silicon (Si), complex of an interstitial H atom and the vacancy, charge 0, spin 1/2, about Cs symmetry, nucleus: Si with 4 Si at 2.35 to 2.36 Å, 5.89 Å from the atom with the most spin
functional: HSE
remark: the isotropic part lacks core polarization
principal ²⁹Si hyperfine value (smallest in size): -9.86 MHz
principal ²⁹Si hyperfine value (middle in size): -10.3 MHz
principal ²⁹Si hyperfine value (largest in size): -15.9 MHz

α-quartz SiO2 (P3221), C on Si's site next to interstitial O, charge +1, spin 1/2, about C1 symmetry, nucleus: Si with 4 O at 1.61 Å, 3.2 Å from the atom with the most spin
functional: HSE
remark: the isotropic part lacks core polarization
principal ²⁹Si hyperfine value (smallest in size): -0.36 MHz
principal ²⁹Si hyperfine value (middle in size): 0.65 MHz
principal ²⁹Si hyperfine value (largest in size): 0.78 MHz

4H-SiC (P63mc), N on C's site next to interstitial H, 4H polytype, charge +1, spin 1/2, on the quasi-cubic site of C, about Cs symmetry, nucleus: Si with 4 C at 1.88 to 1.91 Å and 1 H at 2.00 Å, 2.0 Å from the atom with the most spin
functional: HSE
remark: this charge is never the stable one; the isotropic part lacks core polarization
principal ²⁹Si hyperfine value (smallest in size): -42.7 MHz
principal ²⁹Si hyperfine value (middle in size): -44.2 MHz
principal ²⁹Si hyperfine value (largest in size): -44.5 MHz

beta-silicon nitride, substitutional Cr impurity at the Si site, charge +1, spin 1/2, about Cs symmetry, nucleus: Si with 4 N at 1.72 to 1.76 Å, 2.96 Å from the atom with the most spin, mean of 2 alike
functional: HSE
remark: the isotropic part lacks core polarization
principal ²⁹Si hyperfine value (smallest in size): -16.9 MHz
principal ²⁹Si hyperfine value (middle in size): -17.2 MHz
principal ²⁹Si hyperfine value (largest in size): -22.5 MHz